Computed values

Q: What does PET-MAD-S 1.6 (machine-learned potential) give for tetragonal Cd2LaInSi in I4mm, No. 107?
A: The lowest Γ-point phonon frequency excluding acoustic modes (imaginary reported as negative) is 56.44 1/cm.

Task: estimate the PET-MAD-S 1.6 (machine-learned potential) result for tetragonal BaCuAsF in P4/nmm, No. 129.
Answer: lowest Γ-point phonon frequency excluding acoustic modes (imaginary reported as negative) -54.75 1/cm